DFT results

| compound | symmetry | case | theory | remark | result | experiment |
|---|---|---|---|---|---|---|
| TaAu | P4/mmm | - | r2SCAN | - | lattice constant a 2.885 Å; lattice constant c 4.157 Å; density 18.13 g/cm³; mean distance to the nearest neighbour 2.885 Å | - |
| LiCa2AgCl6 | R3 | at 0.5 GPa | HSE06 | - | onset of strong absorption (10 per μm) 6.855 eV; reflectance at 589 nm 7.041 %; refractive index at 589 nm 1.722; extinction coefficient at 589 nm 0.000; refractive index at 193 nm 2.130; extinction coefficient at 193 nm 0.089 | - |
| B4AlP3Sb2 | Imm2 | - | PET-MAD-S 1.6 (machine-learned potential) | without LO-TO splitting | highest zone-center phonon frequency 742 cm-1 | - |
| CsNa2SbSe4 | I-42m, No. 121 | under uniaxial strain of -0.8% in the [100] direction | HSE06 | - | mean electron effective mass 0.79 m_e | - |
| Ge2Si5C | P3m1 | - | r2SCAN | - | lattice constant a 3.692 Å; lattice constant c 12.30 Å; density 3.405 g/cm³; mean distance to the nearest neighbour 2.199 Å; shortest distance from C to its first shell of neighbours 1.919 Å; longest distance from C to its first shell of neighbours 1.919 Å | - |
| Pb2HgS2Te | I-4m2, No. 119 | - | r2SCAN | - | volume 35.3 Å³/atom | - |
| Hf2Ni4ZnGa | P-3m1, No. 164 | under uniaxial strain of +1.6% in the [1-100] direction | PBEsol | - | volume 13.9 Å³/atom | - |
| BeNa2GeS4 | I-4, No. 82 | - | HSE06 | - | calculated band gap 4.16 eV | - |
| IrCo2PdSi4 | Pmmm, No. 47 | - | MVS | - | calculated band gap 0.00 eV | - |
| C6H12 | P2_1/c, No. 14 | under 3 GPa pressure | HSE06+D3 | - | longest distance from C to its first shell of neighbours 1.094 Å; change in volume -16.28 % | - |
| Ti3W3CN5 | P3m1 | - | r2SCAN | - | volume 9.9 Å³/atom | - |
| Rb2CsNbO4 | I-42m, No. 121 | +3% [001]/[100] shear strain | HSE06 | - | calculated smallest direct gap 4.981 eV | - |
| RbNiO6I | P312, No. 149 | under 3 GPa pressure | revTPSS | - | calculated smallest direct gap 1.477 eV | - |
| Co | Fm-3m | - | r2SCAN | - | elastic Debye temperature 521.7 K | Debye temperature = 410 K (cubic) |
| KTlBr2 | R-3m, No. 166 | - | SevenNet-0 (machine-learned potential) | - | lowest optical phonon at the zone centre (negative if imaginary) 34.28 cm⁻¹ | - |
| Cu3Sn | P63/mmc | +3% shear strain between [0001] and [11-20] | r2SCAN | - | calculated band gap 0.00 eV | unstrained Cu3Sn (phase not stated): band gap = 0 eV (a metal, no gap) |